Computed values

crystal & space group & case & functional & remark & result \\
\hline
monoclinic HfO2 & P21/c & N on O's site next to Ti on Hf's site, charge -1, on the O site with 4 Hf at 2.14 to 2.25 Å, atom: Hf with 6 O at 2.04 to 2.25 Å and 1 N at 2.16 Å, 2.2 Å from the defect & PBEsol ΔSCF on r2SCAN geometries & such values missed their lab check, which had only other elements; the frozen core may make Hf's shifts 10 to 20% too large & Hf 4f BE shift vs. pristine crystal -0.55 eV \\
a-SrTiO₃ & - & reaction Ti-O + H2 → Ti-H + H-O of one molecule with one Ti-O bond, for one 1.79 Å Ti–O bond chosen for a low-energy transition state, attacked Ti bonded to 5 O, leaving O bonded to 1 Ti and 3 Sr at 108°, 119° and 131° to that bond & r2SCAN+rVV10 & barely checked against measurements; a learned potential made the glass; other bonds change too; probably about 0.2 eV too low, to judge by coupled cluster on molecules; the search is unsure in glasses with a metal; reducing the cations instead may be far more favourable; includes the molecule's move from another atom, where it may react more easily; the attacked bond doesn't fully break & Ea (from the molecule's lowest state next to the bond) 0.42 eV \\
β-Ga2O3 & C2/m & In on Ga's site next to Mg on Ga's site, charge +1, spin 1, on the Ga site with 6 O at a mean 2.00 Å and the Ga site with 6 O at a mean 2.00 Å, about C1 symmetry, nucleus: O with 2 Ga at 1.92 to 2.12 Å and 1 Mg at 2.15 Å, with the most spin & HSE & - & ¹⁷O HFC principal value Aii (lowest in magnitude) 38.5 MHz; intermediate-magnitude principal value of the ¹⁷O hyperfine tensor 39.5 MHz; largest-magnitude principal value of the ¹⁷O hyperfine tensor -156 MHz; core correction A1c to the ¹⁷O Fermi-contact hyperfine coupling 55.4 MHz \\
uncovered (110) face of molybdenum & - & band of the in-plane vibration of H bonded to three Mo (the lower in wavenumber of 2 such; one mode per cell) at the reacting site after the step N2H4 → NHNH2* + H* (N2H4 dissociates at a bond to H), cell area 1.1 nm² & r2SCAN+rVV10 & such values missed their lab check in r2SCAN+rVV10; the product may have lower forms & harmonic vibrational frequency 787 1/cm; harmonic freq. (deuterated, H → D) 557 1/cm \\
non-crystalline Al₂O₃ carrying 7.2 OH per nm² of surface & - & Zr atom (bonded to 3 N and 5 C) of intact adsorbed ZrCp(NMe2)3, coverage = 0.45/nm2 & HSE06 ΔSCF on r2SCAN+rVV10 geometries & not checked against measurements; one small patch, and a learned potential made the glass; the surface is metastable, as it has a lower form; at best metastable, as a reacted form is lower; a bond of the surface opens; less sure for a transition metal in a compound & Zr 3d5/2 chemical shift relative to Zr bonded to 3 N and 5 C in gaseous cyclopentadienyltris(dimethylamido)zirconium 0.93 eV \\
amorphous SiO₂ surface carrying 4.1 × 10¹⁴ OH/cm² & - & band of the Hf-N stretch of N bonded to two C and Hf (one mode per cell) at the reacting site after the step (O)2Hf(NEtMe)2* + H2O → (O)2Hf(NEtMe)(OH)* + HNEtMe (earlier: Hf(NEtMe)4 binds at O-H and loses NEtMe as HNEtMe, then the grafted group loses NEtMe as HNEtMe to another O-H), cell area 1.5 nm² & GGA-PBEsol & not checked against measurements; one small patch, and a learned potential made the glass; the product may have lower forms; less sure, as it couples to atoms that were held; rough, from few k-points & in-plane infrared intensity Ix + Iy per cell 270 km/mol \\
gas-phase formation of BCl₂OCH₂CH₃ and HCl from BCl₃ and CH₃CH₂OH by protonolysis & - & - & transition-state theory with Eckart tunneling on PW6B95-D3(BJ)//ωB97X-D3(BJ) & the same calculation in ωB97M-V missed its lab check on rates & log₁₀[k∞(100 °C)/(cm³ molec⁻¹ s⁻¹)] -17.4; log₁₀[k∞(200 °C)/(cm³ molec⁻¹ s⁻¹)] -16.8; log₁₀[k∞(300 °C)/(cm³ molec⁻¹ s⁻¹)] -16.3; log₁₀[k∞(400 °C)/(cm³ molec⁻¹ s⁻¹)] -16.0 \\
AlCo & Pm3̄m, cubic & relaxed [111] tensile loading at a fixed hydrostatic pressure of 8 GPa, with the pressurized crystal as the stress and strain reference & RPBE & not checked against measurements & ideal tensile strength (first maximum of the true stress) 31.3 GPa; engineering strain corresponding to the ideal tensile strength 25 % \\